DFT results

With r2SCAN+rVV10, we obtain for tetragonal (P4mm) PbTiO3(001) sandwiched between short-circuited Fe(001) electrodes (17 cation planes thick, ending in TiO2, bcc Fe strained to fit the film, abrupt single-domain model, at the interface that the polarization points toward) (remark: not checked against measurements) an areal density of contacts from the film's O to the electrode's Fe of 13.3 per nm², a shortest length of contacts from the film's O to the electrode's Fe of 2.00 Å, a mean length of contacts from the film's O to the electrode's Fe of 2.00 Å, an areal density of contacts from the film's Ti to the electrode's Fe of 33.2 per nm², a shortest length of contacts from the film's Ti to the electrode's Fe of 2.67 Å and a mean length of contacts from the film's Ti to the electrode's Fe of 2.80 Å.